DFT results

* SrTe (P63/mmc), at 1.5 GPa: PET-MAD-S 1.6 (machine-learned potential) lowest optical phonon at the zone centre (negative if imaginary) 86.20 cm⁻¹
* monoclinic Nb2CdMgS7 (C2): PET-OMat-S (machine-learned potential) volume 26 Å³ per atom
* cubic GaPd7 (Fm-3m): HSE06 calculated band gap 0.0 eV
* Cs2O8IBr (I-4m2): PET-OMat-S+D3(BJ) (machine-learned potential) volume 22 Å³ per atom
* orthorhombic InAlNa2H8 (Amm2): r2SCAN+D3(BJ)-ATM electron effective mass 0.66 electron masses
* orthorhombic Al4GeHfO10 (Amm2), P = 5 GPa: HSE06 volume 10 Å³ per atom
* Mg3O2Se (Cc): HSE06 formation energy -2.1 eV per atom
* Pb2TiSiO6 (P4/mmm): PBEsol calculated smallest direct gap 0.944 eV
* rhombohedral BAl3PSb3 (R3m): PBEsol formation energy 0.2 eV per atom
* Ga2Al3As5 (Cm), at 1 GPa: PET-OMat-S (machine-learned potential) volume 23 Å³ per atom
* rhombohedral InBNP (R3m): mBJ calculated smallest direct gap 1.009 eV
* monoclinic SiGe5N8 (Cc): HSE06 (remark: doubtful: it includes the strain energy of another functional's geometry) energy of mixing from Si3N4 and Ge3N4 in the P31c structure 0.749 meV/atom
* monoclinic Cd2SnRb2Te4 (C2/m): HSE06 volume 37 Å³ per atom
* Ti3MoCuNi (I4/mmm), +2% biaxial strain in the (110) plane: CHGNet 0.3.0 (machine-learned potential) lowest optical phonon at the zone centre (negative if imaginary) -42.98 cm⁻¹
* tetragonal CdLi2I4 (P-42m): HSE06 calculated band gap 3.6 eV
* MgSiF6 (R-3): AM05 calculated smallest direct gap 7.465 eV
* hexagonal AlInCu6 (P-6m2): LDA (remark: doubtful: it includes the strain energy of another functional's geometry) formation energy -0.1 eV per atom
* fluorite-type NiSi2, (111) biaxial strain, ε = +1.2%: r²SCAN lattice constant a 5.414 Å, density 4.810 g/cm³, mean distance to the nearest neighbour 2.327 Å, shortest distance from Si to its first shell of neighbours 2.327 Å, longest distance from Si to its first shell of neighbours 2.350 Å, strain normal to the (111) plane -0.750 %; vs lab value: unstrained NiSi2 (cubic, Fm-3m): density = 4.83 g/cm³ (298 K); unstrained NiSi2 (fluorite, Fm-3m): a = 5.39 Å
* orthorhombic Co4Rh5Ir (Cmmm): PBEsol (remark: not the ground state) mean distance from Ir to its 12 nearest neighbours 2.580 Å
* monoclinic Al2Cs2As2S (C2/m), P = 2 GPa: HSE06 lattice constant a 13.10 Å, lattice constant b 4.021 Å, lattice constant c 8.672 Å, density 4.263 g/cm³, mean distance to the nearest neighbour 2.639 Å, shortest distance from As to its first shell of neighbours 2.480 Å
* orthorhombic FeV5 (Cmmm): v2-sregTM density of states within about 0.2 eV of the Fermi level 1.012 states/eV per atom
* trigonal Zn2Pt2LaCa (P-3m1): HSE06 shear modulus (Hill average) 12.86 GPa, Young's modulus (Hill average) 36.35 GPa, elastic constant C11 119.5 GPa, elastic constant C12 109.2 GPa, elastic constant C13 47.85 GPa, elastic constant C33 63.05 GPa
* orthorhombic Bi2Ti4Sb5As (Amm2): HSEsol calculated band gap 0.0 eV
* trigonal Hg3Cd4MgS8 (P3m1): r²SCAN calculated band gap 0.8 eV
* SnGe5 (Imm2): PET-MAD-S 1.6 (machine-learned potential) lowest optical phonon at the zone centre (negative if imaginary) 63.44 cm⁻¹
* Rh2CuGa (Fm-3m): PET-MAD-S 1.6 (machine-learned potential) volume 13 Å³ per atom
* monoclinic K4CsF5 (C2/m): PET-MAD-S 1.6+D3(BJ) (machine-learned potential) elastic Debye temperature 269.1 K
* orthorhombic Hf4CN (Cmmm): rev-vdW-DF2 density of states within about 0.2 eV of the Fermi level 0.487 states/eV per atom
* ZnH2CdO2Cl2 (P3m1): PBEsol hole mass (harmonic mean over directions) 1.351 m_e, shear modulus (Hill average) 11.33 GPa, Young's modulus (Hill average) 31.15 GPa, elastic constant C11 90.87 GPa, elastic constant C12 53.01 GPa
* monoclinic Sr4As2ClBr (P2/m), +2% biaxial (100) strain at constant perpendicular cell length: r2SCAN+D4 calculated band gap 1.8 eV
* tetragonal AlNaSiSe4 (I-4), using the AgAlSiSe4 cell parameters: HSE06 mean distance to the nearest neighbour 2.356 Å, mean distance from the Na site to its 4 nearest neighbours 2.735 Å
* tetragonal Bi4Sn2CdBe (I-4): SG4 density of states within about 0.2 eV of the Fermi level 0.115 states/eV per atom